DFT results

Crystal  Symmetry  System  Theory  Remark  Relative energy vs. Imm2 ordering [meV per atom]
CsRbNa$_{2}$SeS  Pm, monoclinic  -  PBEsol  doubtful: it relaxed to a cell whose proportions differ from the given one's by over 8%  -0.858
La$_{4}$Pt$_{2}$Pd$_{2}$As$_{3}$P  Pmm2, orthorhombic  -  PBEsol  -  0.257
Al$_{5}$P$_{2}$AsSb$_{2}$  Cc, monoclinic  -  HSE06  -  -3.783
Ti$_{3}$Pt$_{2}$NiSi$_{3}$  Cm, monoclinic  -  vdW-DF2  doubtful: it includes the strain energy of another functional's geometry  1.792
Rb$_{2}$PdSSe  C2/m, monoclinic  C2/m atomic arrangement with 50% mixed pairs  r2SCAN  -  -0.856
BaSrZr$_{2}$O$_{6}$  Pmma, orthorhombic  Pmma atomic arrangement with 33% mixed pairs  PBEsol  -  -0.502
Ag3Pd5  C2/m  C2/m order with 54% unlike pairs  r²SCAN+D3(BJ)  doubtful: it includes the strain energy of another functional's geometry  -0.890
Mg$_{5}$ZrTa$_{3}$  C2/m, monoclinic  C2/m atomic arrangement with 43% mixed pairs  HSE06  doubtful: it includes the strain energy of another functional's geometry  -4.628
CsTlTcFCl$_{5}$  P4$_{2}$mc, tetragonal  -  SCAN+rVV10  doubtful: it includes the strain energy of another functional's geometry  -3.862
Li$_{3}$Y$_{3}$Pd$_{2}$PtSi$_{3}$  Cc, monoclinic  -  LDA  doubtful: it includes the strain energy of another functional's geometry  0.021
NiSi$_{2}$P$_{3}$  Cc, monoclinic  -  LDA  doubtful: it includes the strain energy of another functional's geometry  19.03
Ba$_{5}$Sr$_{3}$Ca$_{2}$Zn$_{2}$  I4mm, tetragonal  I4mm atomic arrangement with 29% mixed pairs  r²SCAN+SOC  doubtful: it includes the strain energy of another functional's geometry  8.946
MgCd$_{2}$Zn$_{2}$O$_{5}$  P1, triclinic  P1 ordering  r²SCAN-L  doubtful: it includes the strain energy of another functional's geometry  4.182
CsRbCd$_{2}$SbAs  P1, triclinic  -  LDA  doubtful: it includes the strain energy of another functional's geometry  -0.330
Cd$_{3}$S$_{2}$Te  Cm, monoclinic  P1 ordering  optB88-vdW  doubtful: it includes the strain energy of another functional's geometry  11.31
LaCoNiGa$_{5}$  C2/c, monoclinic  -  HSE12  doubtful: it includes the strain energy of another functional's geometry  -2.615
ordered W$_{0.75}$Mo$_{0.25}$N  Pmm2, orthorhombic  -  PET-OMAD-S (machine-learned potential)  -  0.459
In$_{2}$AsPS$_{6}$  Pmmn, orthorhombic  -  N12-SX  doubtful: it includes the strain energy of another functional's geometry  -0.888
SnSc$_{2}$Se$_{2}$Te$_{2}$  C2, monoclinic  C2 ordering  LC-ωPBE  doubtful: it includes the strain energy of another functional's geometry  -23.99
SnPb$_{2}$STe$_{2}$  C2/c, monoclinic  -  HSE06  -  1.889
Al$_{5}$N$_{3}$PAs  C222$_{1}$, orthorhombic  -  r2SCAN  -  -0.587
antimony arsenide  C2/c, monoclinic  -  HSE06+D3(BJ)  doubtful: it includes the strain energy of another functional's geometry  40.54
Hg3S2Te  Cc  P1 order  TPSS  doubtful: it includes the strain energy of another functional's geometry  -1.719
SrPbHf$_{2}$O$_{6}$  Pmma, orthorhombic  Pmma atomic arrangement with 33% mixed pairs  LDA  doubtful: it includes the strain energy of another functional's geometry  -0.550
ordered WS$_{0.5}$Se$_{1.5}$  Cm, monoclinic  -  rev-vdW-DF2  -  -1.170
Na$_{3}$BrI$_{2}$  Cc, monoclinic  -  r2SCAN  doubtful: it includes the strain energy of another functional's geometry  -0.599
monoclinic Cu2GeS3  Cc  -  HSE06  doubtful: it includes the strain energy of another functional's geometry  -5.088
CdHg3MgSe5  C222  -  HSE06  -  0.796
Sr$_{4}$MgZn$_{3}$Ge$_{4}$  C2/m, monoclinic  -  HISS  doubtful: it includes the strain energy of another functional's geometry  -0.069
Ag$_{2}$GeS$_{3}$  P1, triclinic  -  WC  doubtful: it includes the strain energy of another functional's geometry  99.01
LiGe$_{2}$P$_{3}$  Cm, monoclinic  -  MS2  doubtful: it includes the strain energy of another functional's geometry  79.15
Cd$_{2}$SnZn$_{2}$Te$_{5}$  P1, triclinic  Cm atomic arrangement with 37% mixed pairs  PET-MAD-S 1.6 (machine-learned potential)  -  -13.74